Computed values

| compound | symmetry | system | functional | remark | result |
|---|---|---|---|---|---|
| La2FeNiGa4 | Amm2 | +2.4% biaxial strain in the (001) plane | vdW-DF-C09 | - | magnetic moment 0.27 μB per atom |
| Ni$_{3}$MgO$_{4}$ | R$\bar{3}$m | under 6 GPa | rigid-ion Morse (force field) | - | volume 9.0 Å³ per atom |
| ordered PbGeSe$_{1.5}$Te$_{1.5}$ | Cm | - | LDA | - | density of states within about 0.2 eV of the Fermi level 0.504 states/eV per atom |
| Cd$_{6}$Te$_{5}$Se | P31m | under biaxial strain of +2.4% in the (0001) plane, other dimensions fixed | SevenNet-l3i5 (machine-learned potential) | - | energy relative to the unstrained cell 10.09 meV/atom; mean in-plane stress, positive in tension 1.807 GPa |
| Al$_{3}$Cu$_{3}$AgPt$_{5}$ | P2/m | - | PBEsol | - | shortest distance from Ag to its first shell of neighbours 2.635 Å; longest distance from Ag to its first shell of neighbours 2.787 Å |
| YN | Fm-3m | on the lattice of ScN | PBE | doubtful | density of states within about 0.2 eV of the Fermi level 0.044 states/eV per atom |
| TiSiO$_{4}$ (titanium orthosilicate) | Cc | - | PBE | - | density 1.823 g/cm³; mean distance to the nearest neighbour 1.691 Å; lattice constant a 10.76 Å; lattice constant b 10.28 Å; lattice constant c 10.44 Å; β of the conventional cell 118.1 ° |
| TiS$_{2}$ (titanium disulfide) | - | nanosheet | PET-MAD-S 1.6 (machine-learned potential) | - | mean in-plane Young's modulus of the sheet 71.20 N/m |
| Heusler TaRu2Al | Fm-3m | at 15 GPa | PET-OMat-S (machine-learned potential) | - | volume 14.0 Å³ per atom |
| CuGeSTe | R3m | - | PET-OMat-S (machine-learned potential) | - | elastic constant C44 25.57 GPa; Poisson's ratio (Hill average) 0.378; longitudinal speed of sound in a polycrystal 3.835 km/s; transverse speed of sound in a polycrystal 1.698 km/s; elastic Debye temperature 210.2 K |
| Ge$_{3}$Sb$_{2}$Se$_{3}$Te$_{3}$ | C2/m | ε$_{biax}$ = +1.6% in the (001) plane | MACE-MPA-0 (machine-learned potential) | - | volume 28.3 Å³ per atom |
| Ta$_{3}$Sr$_{2}$NaO$_{10}$ | P4/mmm | - | SevenNet-l3i5+D3(BJ) (machine-learned potential) | without LO-TO splitting | highest zone-center phonon 906 cm⁻¹ |